Calculated properties

Measurements on NbSi2 (P6222) find a formation enthalpy of -32.1 kcal/mol (298 K). C11b NbSi2 (I4/mmm) was studied in MACE-MPA-0 (machine-learned potential), where its ΔE_f equals -0.47 eV per atom.
TiTaGeSi3 (C2) was studied in GGA-PBEsol, where its shortest nearest-neighbor distance equals 2.537 Å.
A 2D form of BiClNb (P3m1, no. 156) (3 layers) was studied in rev-vdW-DF2, where its vacuum work function equals 4.07 eV.
Within r2SCAN meta-GGA, the (010) surface of TiNbO4 (Cmmm) (6.7 Å film) is found to have a density of states N(E) averaged over approximately E_F ± 0.2 eV of 0.675 states/eV per atom.
Within optB86b-vdW, the point defect Hf_i× in hafnium oxide (HfO2) (P42/nmc, no. 137) (under -3% of biaxial strain in the (001) plane, 24-atom cell, O-rich) (remark: doubtful: it includes the strain energy of another functional's geometry) is found to have a defect formation energy of 17.14 eV.
Within r2SCAN meta-GGA, a neutral Si-on-C antisite in Si7C (P-43m) (32-atom cell) is found to have a density of states N(E) averaged over approximately E_F ± 0.4 eV of 0.030 states/eV per atom.
Within DFT-LDA, a 2D form of Al8S3SeTe4 (remark: doubtful) is found to have an IP of 5.32 eV.
Within GGA-PBEsol, the point defect V_Te× (next to 2 La and 4 Te) in a sheet of LaTe6Y (32-atom cell) (remark: doubtful) is found to have a vacuum work function of 4.90 eV.